Computed values

formula  system  functional  remark  result
CH₃CH(CH₂)CH₃* → CH₃C(CH₂)CH₃* + H* on the Al-terminated NiAl(100) surface  -  harmonic transition-state theory on RPBE//rev-vdW-DF2  the barrier may be too low, as DFT didn't follow the whole path  log10(kf/s⁻¹) at 200 °C 5.3; log10(kf/s⁻¹) at 300 °C 6.7; log10(kf/s⁻¹) at 400 °C 7.6; log10 of the reverse rate constant in s⁻¹ at 300 °C, per site at unit coverages 5.2
reaction Pt(MeCp)(CH3)3* → Pt(cyclo[C(CH2)CHCHCHCH])(CH3)3* + H* on Pt(111)  -  optB88-vdW//rev-vdW-DF2  the same calculation in rev-vdW-DF2 missed its lab check  forward barrier Ea,fwd, referenced to the adsorbed reactant 0.84 eV; ETS − E(gas-phase reactant) -0.65 eV
h-BN monolayer (free-standing) with a four-atom hole from one N and its three neighbours, 6 rim atoms swapped for O, plus one B atom  position: landing site  r2SCAN+rVV10  bonds of the sheet break open  vertical distance from the central plane of the sheet 1.11 Å; Bader charge on B 0.70 e; magnetic moment of B inside the projector-augmented-wave sphere 0.30 μ_B; shortest guest–sheet B–O distance 1.32 Å; shortest distance from the guest B to the sheet's B 1.65 Å; maximum atomic displacement in the sheet 2.24 Å
amorphous InGaZnO_x (In/Ga/Zn molar ratio 2/1/3)  Zn atom (bonded to 4 O at 1.91 to 2.04 Å), quenched, defect-free, sample ID 5  DFT (r2SCAN)  such values missed their lab check; a learned potential made the glass  ⁶⁷Zn C_Q -19.6 MHz; asymmetry parameter of the nuclear quadrupole interaction 0.41
a single Sb adatom on Co(0001)  -  transition-state theory on RPBE  the same calculation in r2SCAN+rVV10 missed its lab check on barriers; the prefactor is assumed, and may be tenfold off; only a scale, as the barrier is under 3 kT  site-to-site jump frequency per path along the easiest direction at 25 °C 1.2e+12 s⁻¹; site-to-site jump frequency per path along the easiest direction at 100 °C 2.1e+12 s⁻¹; site-to-site jump frequency per path along the easiest direction at 250 °C 4.3e+12 s⁻¹; site-to-site jump frequency per path along the easiest direction at 400 °C 6.8e+12 s⁻¹
product complex for the gas-phase ligand-exchange reaction NiCl₂ + Al(C₂H₅)₃ → Ni(C₂H₅)Cl + Al(C₂H₅)₂Cl  spin multiplicity 3  ωB97M-V//ωB97X-D3(BJ)  not checked against measurements  enthalpy relative to the separated reactants at 298 K -170.6 kJ mol⁻¹
Ge dangling bond back-bonded to three Ge atoms near the GeO₂/Ge(001) interface  0.9 Å into the Ge from interface 1, total charge 0, reaction: Ge-H + NH3 → Ge-NH2 + H2  HISS  one path at one site in one model; an end point may not be fully relaxed; not checked against measurements  energy of the final state relative to the initial state 0.20 eV
Si₀.₅Ge₀.₅(100) dimer row with OH on Si and H on Ge in every dimer, alternating side to side  band of the antisymmetric N-C stretch of CH3 bonded to N (3 modes per cell) at the reacting site after the step O-H* + Hf(NMe2)4 → O-Hf(NMe2)3* + HNMe2, in-plane cell area of 1.2 nm²  r2SCAN+rVV10  one random arrangement of the alloy; the product may have lower forms  lowest harmonic normal-mode frequency within the band 1181 1/cm; harmonic frequency ω of the band's highest-frequency mode 1186 1/cm
SiClN(CH₃)₂* → N(CH₃)₂* + SiCl* on Co/Si-terminated CoSi₂(110)  -  optB88-vdW//rev-vdW-DF2  the same calculation in rev-vdW-DF2 missed its lab check  forward barrier Ea,fwd, referenced to the adsorbed reactant 0.47 eV
amorphous SiCN:H with a hydrogen content of 21 at.% (simulation cell Si₄₆N₃₂C₂₆H₂₈)  reaction Si-H + HBr → Si-Br + H2 of one molecule with one Si-H bond, cleavage of one 1.49 Å bond chosen for a low-lying transition state, between an attacked Si bonded to 1 H and 3 C and a leaving H bonded to 1 Si  r2SCAN+rVV10  the glass is a bond-switching model; this glass's gap and easiest reactions may be those of defects  zero-point energy correction to the pre-reaction complex energy (relative to the free gas and the empty glass) 0.04 eV; zero-point correction to ETS, with the free gas and the empty glass as reference 0.01 eV; zero-point contribution to the reaction energy (referenced to the isolated molecule and the empty glass, by-product in the gas phase) -0.10 eV
the reaction Ru(chd)(CO)3(g) + Al(CH3)3(g) → RuAl(s) + C6H6(g) + 1/4 C2H4(g) + 3 CO(g) + 5/2 CH4(g)  chd: 1,3-cyclohexadiene  CCSD(T) with measured sublimation enthalpies and rev-vdW-DF2's formation energy of the solid  -  change in enthalpy on reaction, ΔH, at 298 K -0.90 eV
an antiparallel bilayer of CdI2-type ZnCl2 on PtS2 in AbC BaC stacking  sites lettered from the bottom, anions in capitals, strained to a common lattice  r2SCAN+rVV10  not checked against measurements  E_VBM relative to the top-surface vacuum level, at k = Γ + 0.25(K − Γ) -6.520 eV; fraction of the VBM state localized on layer 1 from the bottom 97 %; fraction of the VBM state localized on layer 2 from the bottom 3 %; conduction band edge position Ec relative to the upper vacuum level, at 0.46 of the way from the zone center to M -4.506 eV; layer-projected weight of the conduction band minimum (CBM) on layer 1 from the bottom 99 %; layer-projected weight of the conduction band minimum (CBM) on layer 2 from the bottom 1 %
amorphous indium-zinc oxide (1:1 In:Zn)  O atom (bonded to 3 In and 1 Zn at 2.00 to 2.31 Å), quenched, defect-free, sample ID 6  DFT (r2SCAN)  such values missed their lab check; a learned potential made the glass; the sign means little, as η is near 1  C_Q (e²qQ/h) of ¹⁷O -2.90 MHz; asymmetry parameter of the nuclear quadrupole interaction 0.97
gas-phase dissociative electron attachment e⁻ + LaCl2(OEt) → LaCl2 + OEt⁻  -  r2SCAN-D4//ωB97X-D3(BJ)  not checked against measurements  thermochemical threshold at 0 K 3.22 eV
CH₃CH adsorbed on Al-terminated Al₃Ti(110) precovered with 10.7 C per nm²  in-plane cell area 1.4 nm²  rev-vdW-DF2  the surface itself rearranges; the layer rearranges into a lower form than its reference; the layer has a lower arrangement that the search missed; may include a further rebuilding of the surface  change in surface work function after adsorption 0.08 eV; harmonic ν_max of the adsorbate 2958 1/cm
β-phase Si₃N₄ (101̄0) surface with areal densities of 4.5 NH₂/nm² and 4.5 NH/nm²  band of the rock of CH3 bonded to Si (mixed with the antisymmetric Si-C stretch of CH3 bonded to Si; the 2nd highest in wavenumber of 3 such; 2 modes per cell) at the reacting site after the step N-H* + SiMe3(NMe2) → N-SiMe3* + HNMe2, in-plane cell area of 1.3 nm²  rev-vdW-DF2  such values missed their lab check in r2SCAN+rVV10; the product may have lower forms  intensity-weighted mean harmonic frequency 763 1/cm